Computed values

C22H22CoN8O6S2 (P-1) was studied in r2SCAN+rVV10, where its occupation n_2p per N atom equals 3.6, its band center ε_2p − E_VBM of occupied N states equals -6.15 eV, its occupation n_1s per H atom equals 0.6, its band center ε_1s − E_VBM of occupied H states equals -7.71 eV, its occupation n_3p per S atom equals 1.3 and its band center ε_3p − E_VBM of occupied S states equals -7.79 eV.
ScZr6In (P4/mmm) was studied in r2SCAN meta-GGA, where its average Bader charge of Sc equals 1.18 e, its average Bader charge of Zr equals 0.05 e and its average Bader charge of In equals -1.47 e.
Within r2SCAN meta-GGA, Pd3PtAl3Si (R3) is found to have an average QTAIM atomic volume of Pd of 19.6 Å3, an average QTAIM atomic volume of Pt of 25.0 Å3, an average QTAIM atomic volume of Al of 5.9 Å3 and an average QTAIM atomic volume of Si of 12.6 Å3.
Within r2SCAN meta-GGA, ZrNb2W (P4/mmm) is found to have an average Bader charge of Zr of 0.69 e, an average Bader charge of Nb of 0.06 e and an average Bader charge of W of -0.82 e.
Within r2SCAN+U, Y2AlVO6 (P21/c) is found to have an electric field gradient V_zz at V of -8.69 ×10²¹ V/m², a V quadrupolar asymmetry parameter η_Q of 0.35, a magnitude of C_Q(V) of 10.9 MHz and a highest pure quadrupole resonance frequency of vanadium of 2.31 MHz.
B2 YPd was studied in r2SCAN meta-GGA, where its 400–700 nm absorption cross section per volume of a sphere in water in the small-particle limit equals 33 μm²/μm³ and its 700–1350 nm absorption cross section per volume of a sphere in water in the small-particle limit equals 8.3 μm²/μm³.
RbNaYF5 (C2/c) was studied in r2SCAN shifted to the HSE06 gap, where its long-wavelength refractive index equals 1.37, its high-frequency relative permittivity equals 1.87, its n(589 nm) equals 1.37, its Δn (long-wavelength limit) equals 0.015, its birefringence at 589 nm equals 0.016 and its Abbe number equals 92.
AlB (R3m) was studied in r2SCAN meta-GGA, where its 400–700 nm absorption cross section per volume of a sphere in water in the small-particle limit equals 9.0 μm²/μm³ and its 700–1350 nm absorption cross section per volume of a sphere in water in the small-particle limit equals 2.3 μm²/μm³.